We ran r2SCAN on NbV<sub>5</sub>Ga<sub>6</sub> [P2/m, no. 10] and found that its electrons per atom (filled shells, Ga 4p) is 2.4 and its band centre from the Fermi level (filled shells, Ga 4p) is -3.98 eV.
We ran r2SCAN on CaAg2Al [Pnma] and found that its permittivity at 633 nm (ε1) is -11 and its permittivity at 633 nm (ε2) is 20.
We ran r2SCAN on La<sub>5</sub>RhAu<sub>2</sub> [Pbam, no. 55] (remark: metallic, and in good metals electrons carry most of the heat) and found that its bulk over shear modulus is 3.41, its longitudinal sound speed is 2.83 km/s, its transverse sound speed is 1.30 km/s, its mean sound speed is 1.47 km/s, its Debye temperature is 141 K and its minimum lattice thermal conductivity is 0.31 W/(m K).
We ran r2SCAN+rVV10 on RbUH<sub>2</sub>Br<sub>8</sub> [P-1, no. 2] and found that its field gradient Vzz (Rb) is -3.52 ×10²¹ V/m², its field gradient's asymmetry (Rb) is 0.73, its quadrupole coupling size (Rb) is 11.4 MHz, its highest NQR line (Rb) is 6.17 MHz, its field gradient Vzz (H) is 1.78 ×10²¹ V/m² and its field gradient's asymmetry (H) is 0.01.
When LaNi<sub>2</sub>P<sub>2</sub> [P4/nmm, no. 129] is calculated with r2SCAN, the states at the Fermi level per eV per atom of its element (La 5d) is 0.26, the states at the Fermi level per eV per atom of its element (La 4f) is 0.071, the states at the Fermi level per eV per atom of its element (Ni 3d) is 0.52 and the states at the Fermi level per eV per atom of its element (P 3p) is 0.25.
When BaPtCuAl<sub>5</sub> [Imm2, no. 44] is calculated with r2SCAN, the mean Bader charge (Ba) is 1.17 e, the mean Bader charge (Pt) is -4.20 e, the mean Bader charge (Cu) is -2.60 e and the mean Bader charge (Al) is 1.13 e.
When Ag<sub>2</sub>HgSiTe<sub>4</sub> [I-42m, no. 121] is calculated with r2SCAN+rVV10, the elastic constant (C11) is 59.1 GPa, the elastic constant (C12) is 41.2 GPa, the elastic constant (C13) is 42.7 GPa, the elastic constant (C33) is 59.0 GPa, the elastic constant (C44) is 18.8 GPa and the elastic constant (C66) is 19.9 GPa.
When Ce<sub>2</sub>SiO<sub>4</sub>Te [Pbcm, no. 57] is calculated with r2SCAN+U shifted to the HSE06 gap, the refractive index at long wavelengths is 2.25, the electronic permittivity is 5.08, the refractive index at 589 nm is 2.35, the birefringence at long wavelengths is 0.056, the birefringence at 589 nm is 0.061 and the Abbe number is 16.
We ran r2SCAN on Mn<sub>2</sub>Au<sub>6</sub>Al [P4<sub>2</sub>/mnm, no. 136] and found that its volume is 16.7 Å³ per atom.
When KLi<sub>2</sub>As [Pmmn, no. 59] is calculated with r2SCAN, the elastic constant (C11) is 76.3 GPa, the elastic constant (C12) is 10.5 GPa, the elastic constant (C13) is 1.9 GPa, the elastic constant (C22) is 30.8 GPa, the elastic constant (C23) is 19.9 GPa and the elastic constant (C33) is 30.8 GPa.
When C<sub>4</sub>H<sub>8</sub>N<sub>4</sub> [P2<sub>1</sub>/c, no. 14] is calculated with r2SCAN+rVV10, the distance to the next valence band is 0.00 eV.
We ran r2SCAN+rVV10 on Ba<sub>3</sub>Sb<sub>2</sub>O [Pbam, no. 55] and found that its shear modulus is 21.5 GPa, its Young's modulus is 53.7 GPa, its Poisson ratio is 0.25, its density is 5.55 g/cm³, its hydrostatic bulk modulus is 35.1 GPa and its universal anisotropy index is 0.14.
When Rh<sub>3</sub>Zn<sub>2</sub>Ga [P4/mmm, no. 123] is calculated with r2SCAN, the states at the Fermi level per eV per atom of its element (Rh 4d) is 0.50, the states at the Fermi level per eV per atom of its element (Zn 3d) is 0.018, the states at the Fermi level per eV per atom of its element (Ga 4s) is 0.017 and the states at the Fermi level per eV per atom of its element (Ga 4p) is 0.14.
When YMg<sub>2</sub>Al [F-43m, no. 216] is calculated with r2SCAN, the permittivity at 633 nm (ε1) is 2.4 and the permittivity at 633 nm (ε2) is 26.
When CeCs2Se2I2 [No. 139] is calculated with r2SCAN+rVV10 shifted to the HSE06 gap, the refractive index at 589 nm (across c) is 3.52 and the refractive index at 589 nm (along c) is 2.75.
We ran r2SCAN on W<sub>3</sub>Al [Pm-3n, no. 223] and found that its interband ε2 (0.5 eV) is 28, its interband ε2 (0.75 eV) is 41, its interband ε2 (1 eV) is 30, its interband ε2 (1.25 eV) is 24, its interband ε2 (1.5 eV) is 39 and its interband ε2 (2 eV) is 27.
When LaNi3PtB [P6/mmm] is calculated with r2SCAN, the interband ε2 (3 eV) is 15 and the interband ε2 (5 eV) is 7.3.
When NiPt<sub>3</sub> [Pmmn, no. 59] is calculated with r2SCAN, the volume is 14.4 Å³ per atom.
We ran r2SCAN on Mg2Zn3 [Fdd2] and found that its resistivity times mean free path along worst axis is 14.8 ×10⁻¹⁶ Ω m².
When Li3Zr4F19 [P-1] is calculated with r2SCAN, the mean Bader charge (Li) is 0.93 e, the mean Bader charge (Zr) is 2.90 e and the mean Bader charge (F) is -0.76 e.
We ran r2SCAN+rVV10 on C28H32N2Si2 [P-1] and found that its bulk modulus is 11 GPa.
When Ca2MgCu3As4 [P-4m2] is calculated with r2SCAN, the wavelength (dip in reflectance) is 720 nm and the reflectance (dip in reflectance) is 29 %.
We ran r2SCAN+rVV10 on BaAu2SnBi [I-4m2] and found that its mean Bader charge (Ba) is 1.35 e, its mean Bader charge (Au) is -0.84 e, its mean Bader charge (Sn) is 0.22 e and its mean Bader charge (Bi) is 0.11 e.
We ran r2SCAN on Nb<sub>2</sub>VAuN [P4/mmm, no. 123] and found that its absorption of a small sphere in water (400 to 700 nm) is 12 μm²/μm³ and its absorption of a small sphere in water (700 to 1350 nm) is 5.1 μm²/μm³.